1T-TiS2 (P-3m1), +4.5% shear deformation between [1-100] and [11-20] by DFT (r2SCAN) → DOS near EF (about ±0.2 eV) 0.081 states/eV per atom
Ni3Pd (Imm2) by WC → DOS near EF (about ±0.2 eV) 1.937 states/eV per atom, average vF 1.935 10⁵ m/s, spin polarization near EF -82.43 %, maximum atom-resolved spin moment 0.717 Bohr magnetons
FePtNi4 (Cmmm), +4.5% equibiaxial strain in (100) by SevenNet-0 (machine-learned potential) → cell volume per atom 12.0 A^3/atom
orthorhombic Bi2Se3 (Pnma), -0.75% uniaxial strain along [010] by DFT (r2SCAN) → largest Se–ligand distance in the first coordination shell 3.208 Å, average Poisson strain 0.346 %
RuSiO4 (Cmmm) by RPA@r2SCAN → ΔHf -1.85 eV atom⁻¹
MgIn2Se2Te2 (C2) by hybrid DFT (HSE06) → ΔHf -0.75 eV atom⁻¹
C10H4Br2N4S4 (P2_1/c), under an applied pressure of 4 GPa by HISS → me* 1.31 m_e
RuIr4Ni5 (P3m1) by DFT-LDA → net magnetization 0.20 μB/atom